Simulation summary

We ran r²SCAN+U on Rb3CaV2F9 [P-3m1] and found that its net magnetic moment μ is 0.00 μB per atom.

We ran r²SCAN+U on Sr3Cr2HfO9 [C2] and found that its net magnetic moment μ is 0.00 μB per atom.

When Sc2FeInC [P4/mmm] is calculated with DFT-r2SCAN, the net magnetic moment μ is 0.00 μB per atom.

We ran DFT-r2SCAN on Sc2V4Co3C3 [C2/c] and found that its net magnetic moment μ is 0.00 μB per atom.

We ran r²SCAN+rVV10 on Na2PaSb2Se6 [C2/m] and found that its net magnetic moment μ is 0.09 μB per atom.

When beta-CoSn3 is calculated with DFT-r2SCAN, the net magnetic moment μ is 0.00 μB per atom.

When ScMgZrTi [P4mm] is calculated with DFT-r2SCAN, the net magnetic moment μ is 0.00 μB per atom.

We ran DFT-r2SCAN on Ba4Sr3Zn [P4/mmm] and found that its net magnetic moment μ is 0.04 μB per atom.

When AgS2O7 [P-1] is calculated with DFT-r2SCAN, the net magnetic moment μ is 0.00 μB per atom.

We ran r²SCAN+rVV10 on SrU2S6 [P-31m] and found that its net magnetic moment μ is 0.00 μB per atom.

When Mn4Ni15Al [P4/mmm] is calculated with DFT-r2SCAN, the net magnetic moment μ is 1.15 μB per atom.

We ran DFT-r2SCAN on Sc2Co2Si [Immm] and found that its net magnetic moment μ is 0.19 μB per atom.

When Nb2VRh [P4_2/mmc] is calculated with DFT-r2SCAN, the net magnetic moment μ is 0.00 μB per atom.

We ran r²SCAN+rVV10 on Rb3TlPu3Se8 [R-3m] and found that its net magnetic moment μ is 0.92 μB per atom.

We ran r²SCAN+U on NaLi2TiCl6 [P1] and found that its net magnetic moment μ is 0.10 μB per atom.

We ran DFT-r2SCAN on SrFe3Si2 [P6_3/mmc] and found that its net magnetic moment μ is 1.03 μB per atom.

We ran DFT-r2SCAN on NaCeS2 [R-3m] and found that its net magnetic moment μ is 0.25 μB per atom.

When V3(PO4)4 [C2/c] is calculated with r²SCAN+U+rVV10, the net magnetic moment μ is 0.13 μB per atom.

When Rb3UNp2Se6 [C2/m] is calculated with r²SCAN+rVV10, the net magnetic moment μ is 0.92 μB per atom.

When FePd9Cu2 [P4/mmm] is calculated with DFT-r2SCAN, the net magnetic moment μ is 0.00 μB per atom.

When Tl6MnNbS8 [P-43m] is calculated with r²SCAN+rVV10, the net magnetic moment μ is 0.12 μB per atom.

We ran DFT-r2SCAN on Ni4Cu [I4/m] and found that its net magnetic moment μ is 0.52 μB per atom.

We ran r²SCAN+U on Li4CoMnO6 [C2] and found that its net magnetic moment μ is 0.00 μB per atom.

We ran r²SCAN+rVV10 on Rb3Ba2NpS6 [C2/m] and found that its net magnetic moment μ is 0.00 μB per atom.